Computed values

Calculations on CuPt-type Ga2AsSb(11-20) surface (6.3 Å slab) with DFT (PBEsol) yield a work function of 4.80 eV.
With DFT (PBEsol), we obtain for Ge1 Ir1(010) surface (Pnma, #62) (7.1 Å slab) a work function of 4.75 eV.
Calculations on hcp Sc(0001) surface (10.2 Å slab) with DFT (PBEsol) yield a work function of 3.54 eV. In experiments on Sc (P63/mmc), the work function is 3.6 eV.
With PBE+D3(BJ), we obtain for a 2D form of Pt2 S2 Se1 Te1 (P3m1, #156) (2 ML) (remark: doubtful) a work function of 5.26 eV.